Calculated properties

formula	case	theory	remark	result
Ir$_2$P/Si(001)	-	r2SCAN	-	interface energy 0.28 J/m²
P4/nmm LaSF(001) on R-3m Ba3P2O8(0001)	-	r2SCAN+rVV10	-	work of separation 0.26 J/m²; shortest distance across 3.39 Å; interface dipole 0.47 eV
film of tetragonal SrO$_2$(001) on tetragonal MgF$_2$(100)	-	r2SCAN+rVV10	-	work of separation 0.25 J/m²; shortest distance across 2.51 Å; interface dipole -0.06 eV
crystalline RuV on a-ZrO$_2$, with 4.5 O/nm² at the interface	-	r2SCAN	a learned potential made the glass	work function of the parted electrode 5.218 eV; unrelaxed work of separation 3.219 J/m²
Al0.25Ga0.75N/In0.0625Al0.9375N on AlN(0001)	-	HSE06 + spin-orbit coupling	-	electron barrier from the first layer into the second 0.659 eV; calculated first layer's gap 3.856 eV; calculated second layer's gap 4.974 eV
Al_In substitutional defect at the interface between TiN(001) and InP(001)	1.43×10¹⁴ atoms/cm²	r2SCAN	the Fermi level reaches a band edge; an idealized interface; this method failed its lab check on Si and Ge	electron barrier 0.05 eV; hole barrier 0.98 eV
C2/m CuNbO3(110) on P63mc CdS(10-10)	-	r2SCAN+rVV10	-	work of separation 0.65 J/m²; shortest distance across 2.29 Å; interface dipole -0.18 eV
film of orthorhombic Sr$_2$Ta$_2$O$_7$(010) on orthorhombic Sb$_2$Se$_3$(100)	-	r2SCAN+rVV10	-	work of separation 0.32 J/m²; shortest distance across 2.80 Å; interface dipole 0.15 eV
Ge covered by a-Al$_{0.6}$Sr$_{0.4}$O$_{1.3}$	-	dielectric-dependent PBE0	a learned potential made the glass; this method failed its lab check	calculated insulator gap 6.156 eV
substitutional Bi on the Si site at the β-Si$_3$N$_4$/Si(111) interface	1.95×10¹⁴ atoms/cm²	r2SCAN	a nearly equal site gives another shift; an idealized interface; this method failed its lab check	segregation energy (from the interior of Si) -0.69 eV; segregation energy (from the interior of β-Si3N4) -6.76 eV; partition energy (inside β-Si3N4 less inside Si) 6.07 eV; potential step from the dopant (rise of Si3N4's bands against Si's) 0.40 eV
TaN(10−11) (ε-TaN structure)/Ir(001) interface	-	r2SCAN+rVV10	this method failed its lab check	work of separation 4.42 J/m²; work of adhesion (at most twice the metal's surface energy) 4.42 J/m²; contact angle 76 degrees
orthorhombic MgB$_7$(010)/tetragonal AlGaAs$_2$(100) [zincblende (110)] heterostructure	-	r2SCAN+rVV10 with HSE06 band edges	-	valence offset (film less substrate) 0.68 eV; conduction offset (film less substrate) 1.08 eV